Simulation summary

Calculations on Zr4ScSe8 (R-3m, rhombohedral) with HSEsol yield a DOS within ~0.4 eV of E_F of 0.338 states/eV per atom.
With HSE, we obtain for a neutral vacancy on the N sublattice (next to 3 Nb and 3 Zr) in NbZrHfN3 (P-6m2, hexagonal) (48-atom cell) a DOS within ~0.4 eV of E_F of 0.220 states/eV per atom.
Calculations on BiZn2Y5 (I4/mcm, tetragonal) with DFT-LDA yield a DOS within ~0.4 eV of E_F of 1.002 states/eV per atom.
With GGA-PBEsol, we obtain for Fe5S4 (I4/m) a DOS within ~0.4 eV of E_F of 0.896 states/eV per atom, a spin polarization near the Fermi level of 6.55 % and a largest atomic spin magnetic moment of 0.945 μB.
With vdW-DF, we obtain for Te substituting for Se (site 3 of 3) in Nb2W2S5Se3 (P1) (1 in 6) a DOS within ~0.4 eV of E_F of 0.391 states/eV per atom.
Calculations on a neutral Hf-on-Y antisite defect in Co4HfY (F-43m, cubic) (24-atom cell) with r²SCAN yield a DOS within ~0.4 eV of E_F of 0.783 states/eV per atom, a spin polarization near the Fermi level of -31.82 % and a largest atomic spin magnetic moment of 1.361 μB.
Calculations on CdI2-type hafnium(IV) telluride with DFT-LDA (remark: doubtful) yield a DOS within ~0.4 eV of E_F of 0.264 states/eV per atom.
With r2SCAN+SOC, we obtain for a Cu dopant on a Zn site in InZnAuSc (F-43m, cubic) (1 in 8) a DOS within ~0.4 eV of E_F of 0.297 states/eV per atom.
Calculations on a Ge dopant on a Sb site in Pd2ZrSb (P63/mmc, hexagonal) (1 in 8) with vdW-DF3-opt2 yield a DOS within ~0.4 eV of E_F of 0.557 states/eV per atom.
With SCAN, we obtain for Ti substituting for Hf in HfPd5Al (P4/mmm) (25% Ti) a DOS within ~0.4 eV of E_F of 0.214 states/eV per atom.
Calculations on a Cd dopant on a Si site in Hf2Si (dihafnium silicide) (I4/mcm, tetragonal) (12.5% Cd) with GGA-PBEsol yield a DOS within ~0.4 eV of E_F of 0.605 states/eV per atom.
Calculations on a neutral vacancy on the Ir sublattice in Ir3MnLa2 (R-3m, rhombohedral) (24-atom cell) with GGA-PBEsol yield a DOS within ~0.4 eV of E_F of 0.725 states/eV per atom, a spin polarization near the Fermi level of -11.38 %, a total spin moment m_s of the cell of 11.28 μB and a largest atomic spin magnetic moment of 2.937 μB.